NiGaSi [F-43m], H<sub>i</sub>
functional: r2SCAN
remark: in a cell of 12 atoms
volume that one added H atom takes up: 2.9 Å³

SrZrO3 [Pnma], interstitial H
functional: r2SCAN
volume that one added H atom takes up: 5.4 Å³
change of the cell's net moment with one H atom added: 0.00 μB

calcite-type InBO3 [R-3c], interstitial H
functional: r2SCAN
volume that one added H atom takes up: 11.8 Å³
change of the cell's net moment with one H atom added: 0.00 μB

La<sub>4</sub>Os<sub>12</sub>Ir<sub>3</sub>As<sub>49</sub> [R3], H<sub>i</sub>
functional: r2SCAN
volume that one added H atom takes up: 4.7 Å³
change of the cell's net moment with one H atom added: 0.00 μB

MoN2 [P-6m2], interstitial H
functional: r2SCAN
volume that one added H atom takes up: 3.8 Å³
change of the cell's net moment with one H atom added: 0.00 μB

tungsten dinitride [P-6m2], H<sub>i</sub>
functional: r2SCAN
volume that one added H atom takes up: 7.5 Å³
change of the cell's net moment with one H atom added: 0.86 μB

MgHfZr<sub>2</sub>N<sub>4</sub> [P4/mmm], H<sub>i</sub>
functional: r2SCAN
volume that one added H atom takes up: 3.2 Å³

InGaN<sub>2</sub> [Pmc2<sub>1</sub>], H<sub>i</sub>
functional: r2SCAN
volume that one added H atom takes up: 12.3 Å³
change of the cell's net moment with one H atom added: 0.00 μB